{"compound": "a shorted capacitor of wurtzite Al0.67Sc0.33N (0001) between Ti-ended TiN(111) electrodes", "system": "8 cation planes thick, ordered alloy with zigzag chains of the rarer cation, rock-salt TiN strained to fit the film, abrupt single-domain model, polarized from bottom to top, with one added H atom in the layer of cation plane 4 from the bottom, one per 55 Å², neutral cell, planes counted from the interface that the polarization points away from", "method": "r2SCAN+rVV10", "remark": "not checked against measurements; the electrode is strained by up to 5.6%", "mean cation Bader charge in cation plane 7 [e]": 2.22, "mean cation Bader charge in cation plane 8 [e]": 1.71}
{"compound": "a shorted capacitor of wurtzite Ga0.67Sc0.33N (0001) between Ir(111) electrodes", "system": "8 cation planes thick, ordered alloy with zigzag chains of the rarer cation, fcc Ir strained to fit the film, abrupt single-domain model, planes counted from the interface that the polarization points away from", "method": "r2SCAN+rVV10", "remark": "not checked against measurements", "mean cation Bader charge in cation plane 7 [e]": 1.69, "mean cation Bader charge in cation plane 8 [e]": 1.55}